| Formula | Symmetry | System | Method | Remark | Calculated smallest direct gap [eV] | experiment |
|---|---|---|---|---|---|---|
| Zn2WO4 | C2/c | (001) surface plane, thickness t = 6.5 Å | SOGGA | doubtful: the cells may differ in a second way, such as a distortion that only some of them made, so their differences needn't come from the stated change | 1.780 | - |
| zirconium(IV) nitride | R-3m | - | DFT-r2SCAN | - | 1.486 | Zr3N4 (cubic (c-Zr3N4), I-43d): band gap 1.6 eV |
| WMoS3Se | Pm | sheet, 1 layer | DFT (LDA) | - | 1.748 | - |
| InAl4AsSb4 | R3m | (11-20) surface plane, thickness t = 6.5 Å | DFT-PBEsol | doubtful: the gap is so narrow that the bands may be crossed or inverted | 0.173 | - |
| CdZn2S2Se | P6_3mc | - | DFT-HSE06 | - | 2.406 | - |
| Al2SiTe | I-42d | (110) surface plane, thickness t = 6.3 Å | DFT-HSE06 | - | 0.492 | - |
| Li3LaAs2 | - | thin (10-10)-oriented layer, approximately 11 Å thick, with Na on the outermost Li sites | DFT-HSE06 | - | 0.579 | - |
| CsO2Cl | Cmcm | (100) surface plane, thickness t = 12.9 Å | DFT-r2SCAN | - | 2.917 | - |
| CsRbTlBi | Imm2 | (010) surface plane, thickness t = 15.7 Å | DFT-HSE06 | - | 0.541 | - |
| Cs2LaAgI6 | - | thin (10-10)-oriented layer, approximately 7 Å thick, with Br on the outermost I sites | DFT-HSE06 | - | 3.757 | - |
| Ta2SnO6 | C2/m | (010) surface plane, thickness t = 7.7 Å | DFT (LDA) | - | 2.565 | - |
| CdSnCl6 | R-3 | (11-20) surface, 9.4 Å film | HSE12 | - | 2.925 | - |